First-principles data

At the r2SCAN level, an O atom (bonded to 3 In and 1 Ga at 1.86 to 2.29 Å) in a-InGaZnO4 at a low density of 5.53 g/cm³ (quenched sample no. 1, free of defects) (remark: such values missed their lab check; a learned potential made the glass) shows a quadrupole coupling C_Q of ¹⁷O of -2.58 MHz and a field-gradient asymmetry η of 0.70.